Calculated properties

Sc$_{3}$GaO$_{6}$ (Ia$\bar{3}$) by r²SCAN => formation energy -3.37 eV/atom
Co$_{4}$Zn (I4/m) by r²SCAN => formation energy 0.04 eV/atom
Zn$_{3}$BeS$_{4}$ (I$\bar{4}$2m) by r²SCAN+rVV10 => formation energy -1.03 eV/atom
Nb3SiC (Cmcm) by r²SCAN => formation energy -0.71 eV/atom
Sr3Ga2O6 (R-3) by r²SCAN => formation energy -2.62 eV/atom
ThSn$_{2}$O$_{6}$ (C2/m) by r²SCAN => formation energy -2.56 eV/atom
double perovskite Sr2AlTaO6 (Fm-3m) by r²SCANh => formation energy -3.39 eV/atom
6H-BaRuO$_{3}$ by r²SCAN => formation energy -2.04 eV/atom
CaMg$_{2}$Al$_{2}$N$_{4}$ (Cm) by HSE06 => formation energy -1.13 eV/atom
CuZnW2O8 (P-1) by r²SCAN => formation energy -1.96 eV/atom
Mg$_{3}$Hg$_{2}$Se$_{5}$ (C2) by r²SCAN => formation energy -0.97 eV/atom
LaCo3Ga2 (P6/mmm) by r²SCAN => formation energy -0.25 eV/atom
NaLa$_{4}$S$_{5}$ (I4/m) by r²SCAN+U => formation energy -2.31 eV/atom
La2Ir2Ge (C2/c) by r²SCAN => formation energy -0.88 eV/atom
CsNa2AsO4 (P21/m) by r²SCAN+rVV10 => formation energy -1.84 eV/atom
Y2Tl3 (P4/m) by r²SCAN => formation energy -0.40 eV/atom
LaPoF (P6$_{3}$/mmc) by r²SCAN => formation energy -2.88 eV/atom
BaIn$_{2}$Sb$_{4}$ (Pmn2$_{1}$) by r²SCAN => formation energy -0.30 eV/atom
La$_{3}$V$_{2}$N$_{6}$ (I4/mmm) by r²SCAN => formation energy -1.54 eV/atom
MgHf2O5 (Cmcm) by r²SCAN => formation energy -3.55 eV/atom
Zr3VFe8 (R3m) by r²SCAN => formation energy -0.14 eV/atom
Ti$_{2}$ON (P4/mmm) by r²SCAN => formation energy -2.24 eV/atom
YSb$_{3}$Te$_{6}$ (P2$_{1}$/m) by r²SCAN+D4 => formation energy -0.48 eV/atom
Sc2InAl2 (P4/mbm) by r²SCAN => formation energy -0.43 eV/atom
CaZr(BO$_{3}$)$_{2}$ (R$\bar{3}$) by r²SCAN => formation energy -3.17 eV/atom
K$_{4}$Bi$_{2}$O$_{5}$ (P$\bar{1}$) by r²SCAN => formation energy -1.51 eV/atom
Cs$_{2}$SiS$_{3}$ (C2/m) by r²SCAN => formation energy -1.34 eV/atom
La$_{4}$O (Pm$\bar{3}$m) by r²SCAN+rVV10 => formation energy -1.23 eV/atom
InAlSe$_{2}$ (I4/mcm) by HSE06 => formation energy -0.77 eV/atom
CaTm$_{2}$Te$_{4}$ (P2/m) by r²SCAN => formation energy -1.72 eV/atom
K$_{2}$MnCr$_{2}$S$_{6}$ (Cm) by r²SCAN => formation energy -1.17 eV/atom
hexagonal Li2O2 (P63/mmc) by PBE0 => formation energy -1.44 eV/atom; vs observed: formation enthalpy -151.7 kcal/mol (298 K)